DFT results

MACE-MPA-0 (machine-learned potential) predicts that GeAl2O4 in Fd-3m has a V/N of 11 Å^3/atom.